Relaxed structures from a DFT study of the reaction Si2Cl6* → SiCl2SiCl3* + Cl* on Si-terminated TaSi2(10-12) precovered with 6.5 Br per nm²

They can include metastable forms and reference structures, such as a clean host or a free molecule. Learned potentials proposed many of the starting structures, and made any amorphous part.

A slab (Br10Si60Ta27), relaxed in rev-vdW-DF2 with the first 45 atoms held:
97
Lattice="14.3049 0 0 -4.6427 10.6756 0 0 0 27.5" pbc="T T F"
Si 10.787 1.638 6
Si 6.519 2.264 6.038
Si -0.298 5.197 6
Si 9.74 5.822 6.038
Si 2.923 8.755 6
Si -1.344 9.381 6.038
Si 13.721 0.529 6.488
Si 2.636 4.087 6.488
Si 5.857 7.646 6.488
Ta 8.317 0.564 6.88
Si 4.068 1.101 6.86
Ta 11.538 4.123 6.88
Si 7.289 4.66 6.86
Ta 0.454 7.681 6.88
Si 10.509 8.218 6.86
Ta 0.257 3.004 7.31
Ta 3.478 6.563 7.31
Ta 6.698 10.121 7.31
Ta 1.67 0.107 7.74
Ta 4.891 3.665 7.74
Ta 8.112 7.224 7.74
Si 9.069 3.049 7.759
Si -2.015 6.607 7.759
Si 1.205 10.166 7.759
Si 12.182 1.921 8.132
Si 1.098 5.48 8.132
Si 4.319 9.038 8.132
Si 6.761 2.045 8.581
Si 2.493 2.671 8.62
Si 9.981 5.604 8.581
Si 5.714 6.229 8.62
Si -1.103 9.162 8.581
Si 8.935 9.788 8.62
Si 9.695 0.936 9.069
Si -1.389 4.494 9.069
Si 1.831 8.053 9.069
Si 0.042 1.508 9.442
Si 3.263 5.067 9.442
Si 6.483 8.625 9.442
Ta 4.291 0.971 9.461
Ta 7.512 4.53 9.461
Ta 10.733 8.088 9.461
Ta 10.536 3.411 9.891
Ta -0.548 6.97 9.891
Ta 2.672 10.528 9.891
Ta 11.954 0.523 10.29
Si 5.07 3.467 10.306
Ta 0.863 4.075 10.271
Si 8.294 7.029 10.327
Ta 4.083 7.649 10.284
Si -2.806 10.553 10.31
Si 8.195 2.313 10.707
Si 11.418 5.891 10.682
Si 0.321 9.405 10.677
Si 12.786 3.08 11.128
Si 1.679 6.645 11.148
Si 2.65 2.45 11.232
Si 5.883 6.01 11.222
Si 4.912 10.214 11.161
Si 9.108 9.566 11.325
Si 5.735 1.398 11.706
Si 8.905 4.945 11.74
Si -2.178 8.469 11.788
Ta 0.277 1.417 11.983
Ta 3.485 4.99 11.975
Ta 6.701 8.526 11.975
Si 10.431 1.868 12.207
Si -0.698 5.473 12.198
Si 2.568 8.988 12.205
Ta 3.382 0.251 12.324
Ta 6.561 3.826 12.394
Ta 9.82 7.327 12.427
Ta 11.185 4.42 12.772
Si 12.214 0.311 12.928
Ta 7.967 0.871 12.929
Si 1.059 3.841 12.903
Si 4.342 7.438 12.911
Ta 0.094 8.013 12.851
Si 4.222 2.796 13.052
Si 7.381 6.379 13.205
Si -3.595 9.911 13.267
Si 8.871 3.203 13.466
Si 1.063 10.316 13.523
Si 1.794 6.192 13.551
Si 13.006 2.761 13.71
Si -2.145 6.707 13.74
Si 5.158 9.792 13.736
Br 3.539 1.556 14.884
Br 6.253 4.93 14.9
Br 8.87 7.264 14.96
Br 10.043 3.996 15.277
Br 0.503 9.035 15.438
Br 7.626 1.121 15.538
Br -3.593 9.947 15.544
Br -0.932 2.445 15.94
Br 5.635 9.294 15.913
Br -1.907 6.513 16.013
